DFT results

Within RPBE//r2SCAN+rVV10, the reaction O-H* + SiH2(NEt2)2 → O-SiH2(NEt2)* + HNEt2 (first ligand exchange) on hydroxylated monoclinic HfO₂(1̄11) with 2.3 terminal and 2.3 bridging OH/nm² (surface supercell of 1.31 nm²) (remark: r2SCAN+rVV10 missed its lab check on barriers; a barrierless path may exist; a higher saddle may lie on the way; a lower path may exist; the path ends above the lowest product, and the step's own rise may be far lower; the reference surface relaxed to a lower form) is found to have a max(Ej − Ei) over all states i and later states j of the reaction path, including the desorbed state of 1.25 eV.

The etch step (*O)2SiF2 + Cl2(g) → (*O)SiClF2 + *OCl (Cl2 breaking the Si-O back bond; once the site has reacted with 1 HF) on α-cristobalite SiO₂(101) surface with a coverage of 4.9 F/nm² (in-plane cell area of 1.63 nm²) was studied in r2SCAN+rVV10, where its ZPE(TS) − ZPE(adsorbed reactant) equals -0.01 eV, its ZPE correction to the transition-state energy relative to the separated reactants equals 0.00 eV, its change in zero-point energy upon adsorption, before reaction equals 0.01 eV and its ZPE correction to ΔE_rxn (product relative to separated reactants) equals 0.01 eV.